Computed values

Ag$_3$BO$_3$ (R$\bar{3}$c) | r2SCAN meta-GGA | average electron effective mass: 0.60 m0
Rb4GaBr5 (I4) | r²SCAN+rVV10 | average electron effective mass: 0.71 m0
CoU$_2$F$_{10}$·8H$_2$O (P2$_1$/c) | r²SCAN+U+rVV10 | average electron effective mass: 19.00 m0
MnSnGeO$_5$ (C2/c) | r²SCAN+U | average electron effective mass: 0.32 m0